{"compound": "cubic BeTe", "space_group": "F-43m", "system": "sheared along [1-10] on (111), cell otherwise free to relax", "method": "r2SCAN", "separation of the beryllium–tellurium neighbours most extended by the load when sheared to 37.2% strain [Å]": 2.640, "separation of the beryllium–tellurium neighbours most extended by the load when sheared to 38.5% strain [Å]": 2.669, "separation of the beryllium–tellurium neighbours most extended by the load when sheared to 40.2% strain [Å]": 2.737}
{"compound": "non-crystalline In–Ga–Zn oxide with [In]:[Ga]:[Zn] = 3:2:1", "system": "O atom (bonded to 1 Ga and 2 Zn at 1.84 to 1.92 Å), melt-quench model no. 4, without defects", "method": "HSE06 on r2SCAN geometries", "remark": "such values missed their lab check; a learned potential made the glass", "¹⁷O quadrupolar coupling constant C_Q [MHz]": 5.49}
{"compound": "monoclinic Ga2O3", "system": "titanium–lithium complex (Ti_Ga–Li_Ga), charge 0, spin 1/2, on the Ga site with 4 O at a mean 1.84 Å and the Ga site with 6 O at a mean 2.00 Å, about C1 symmetry, nucleus: Ga with 4 O at 1.83 to 1.86 Å, 3.31 Å from the atom with the most spin", "method": "HSE06", "net spin within the atom's Voronoi cell [electrons]": -0.002, "integrated s spin density inside the atomic PAW sphere [electrons]": -0.001, "spin-up minus spin-down p occupation in the atom's PAW sphere [electrons]": -0.002, "d-orbital spin population in the atom's PAW sphere [electrons]": 0.001}
{"compound": "gas-phase ligand exchange between Pt(acac)2 and SiCl4 yielding Pt(acac)Cl and SiCl3OC(CH3)(CHC(CH3)(O))", "system": "acac: acetylacetonate", "method": "ωB97M-V//ωB97X-D3(BJ)", "remark": "not checked against measurements", "H(TS) − ΣH(isolated starting reactants) at 298 K for step 2 of 2 on the singlet path [kJ mol⁻¹]": 68.6}
{"compound": "cleavage of the Si-C bond in SiF3-CH2F by aqueous OH⁻, a cluster model for as-deposited and plasma-treated low-k dielectrics", "system": "3 additional explicit water molecules, 1 M etchant, associative mechanism", "method": "DLPNO-CCSD(T)/CBS//B3LYP-D4 plus ωB97M-V/SMD solvation", "remark": "this method missed its lab check; no saddle was found, so a constrained structure stands in for it", "relative Gibbs energy of TS1 (Si-O bond forming and H transfer, 25 °C, separated reactants taken as zero) [kJ mol⁻¹]": 34.6}
{"compound": "aqueous conversion of [WO2(C9H6NO)(OH)2]⁻ (distorted octahedral, singlet, ligand bound by 1 phenolic O and 1 ring N) to [WO3(C9H6NO)]⁻ (trigonal bipyramidal, singlet, ligand bound by 1 phenolic O and 1 ring N)", "system": "balanced by liquid water; ligand, in any protonation state: 8-hydroxyquinolinate", "method": "LC-ωPBE-D3(BJ)/SMD//B3LYP-D4 with no outer waters", "remark": "not checked against measurements", "standard Gibbs free energy change at 25 °C [kJ mol⁻¹]": 7.5}
{"compound": "hexagonal Co", "space_group": "P6_3/mmc", "system": "uniaxial tension along [0001] superimposed on a constant hydrostatic pressure of 8 GPa, other stress components relaxed, stress and strain relative to the hydrostatic state", "method": "PBEsol", "remark": "past the first instability in PBEsol", "σ_true at 12.5% tensile strain [GPa]": 38.5, "σ_true at 15% tensile strain [GPa]": 42.3, "σ_true at 17.5% tensile strain [GPa]": 45.0, "σ_true at 20% tensile strain [GPa]": 46.7, "σ_true at 22.5% tensile strain [GPa]": 47.7, "σ_true at 25% tensile strain [GPa]": 48.1}
{"compound": "non-crystalline In–Ga–Zn oxide with [In]:[Ga]:[Zn] = 5:1:3", "system": "O atom (bonded to 2 Ga and 1 Zn; 3.70 Å from the defect) at interstitial H (charge -1; as a hydroxyl; nearest metals Zn at 2.6 Å, In at 2.6 Å, Ga at 2.6 Å, Zn at 2.6 Å and Ga at 2.7 Å)", "method": "LAK on r2SCAN geometries", "remark": "such values missed their lab check; a learned potential made the glass; it may ionize in a larger cell; metals trap two of the electrons, and in HSE06 such forms are almost never as stable as charge +1; includes a lasting rearrangement of the glass", "¹⁷O quadrupolar coupling constant C_Q [MHz]": 3.16}
{"compound": "cubic ScAl", "space_group": "Pm-3m", "system": "rhenium diffusion by exchange with a vacancy, starting from Re_Sc + V_Sc, lowest-energy pair with Re moved to the Al site", "method": "r2SCAN", "remark": "not checked against measurements; the host rearranges differently round the pair and the lone vacancy", "solute–vacancy binding enthalpy at 0 K (positive when the pair is bound) [eV]": 0.99}
{"compound": "solid Ru(C11H17)(C7H5F6) (C11H17 has SMILES CCc1c(C)c(C)[c-](C)c1C, C7H5F6 has SMILES C=C(C=C([CH2-])C(F)(F)F)C(F)(F)F)", "system": "molecular crystal, P21, Z = 2 (primitive cell)", "method": "r2SCAN-D4//rev-vdW-DF2", "remark": "the same calculation in rev-vdW-DF2 missed its lab check on differences between like compounds; melting and decomposition are ignored; this method overstates metal-organics' vapor pressures, on average over tenfold", "log10 of the 25 °C saturation vapor pressure in Pa": -0.8, "log10 of the 75 °C saturation vapor pressure in Pa": 1.6, "log10 of the 125 °C saturation vapor pressure in Pa": 3.4, "log10 of the 175 °C saturation vapor pressure in Pa": 4.7, "T_sub at a vapor pressure of 1 Torr [K]": 362}
{"compound": "dried amorphous SiO2, with strained, exposed Si and 1.4 free OH per nm²", "system": "reaction O-H* + Si2Cl6 → O-Si(SiCl3)Cl2* + HCl (first ligand exchange; SiCl3 = trichlorosilyl), 1.45 nm² supercell", "method": "transition-state theory on rev-vdW-DF2//r2SCAN+rVV10", "remark": "r2SCAN+rVV10 missed its lab check on barriers; one patch of a glass that a learned potential made", "common logarithm of the reaction rate in s⁻¹ per open site under 1 Torr of reactant gas at 100 °C": -3.5, "common logarithm of the reaction rate in s⁻¹ per open site under 1 Torr of reactant gas at 200 °C": -3.0, "common logarithm of the reaction rate in s⁻¹ per open site under 1 Torr of reactant gas at 300 °C": -2.7, "common logarithm of the reaction rate in s⁻¹ per open site under 1 Torr of reactant gas at 400 °C": -2.4}
{"compound": "beta-Si3N4", "space_group": "P6_3/m", "system": "scandium atom occupying a silicon lattice site (Sc_Si), charge state -1", "method": "r2SCAN + T-matrix", "remark": "not checked against measurements; the defect's scattering is probably a little low; a charged defect's resonance can depend on the cell's size; this method makes the pure crystal's conductivity far too high", "lowest-lying phonon scattering resonance frequency, phase-shift derived, sharp or broad [THz]": 4.9}